We ran GGA-PBEsol on the (010) surface of lapieite (CuNiSbS3) (11.1 Å film) (remark: doubtful: the gap is so narrow that the bands may be crossed or inverted) and found that its calculated smallest direct gap is 0.247 eV.